Simulation summary

- orthorhombic Ba3Ga2Si2 (Immm): r2SCAN net magnetization 0.00 μ_B/atom
- trigonal Ga5O14SiSm3 (P3): r2SCAN modulus of rigidity (G) 53 GPa, tensile modulus 138 GPa
- triclinic Li2O6SbTa (P-1): r2SCAN ρ_calc 5.89 g/cm^3, energy above the convex hull of competing phases 39 meV per atom, E_coh per atom 5.43 eV/atom
- hexagonal NiPV (P-62m): r2SCAN net magnetization 0.53 μ_B/atom
- cubic PRu (F-43m): r2SCAN volume per atom 17.4 A^3/atom
- tetragonal Mg8PtSr (P4/m): r2SCAN formation energy from the elements -0.14 eV/atom
- CaZn2Ga2 (I4/mmm): r2SCAN net magnetization 0.00 μ_B/atom
- orthorhombic Ba2Sn (Pnma): r²SCAN+rVV10 formation energy from the elements -0.79 eV/atom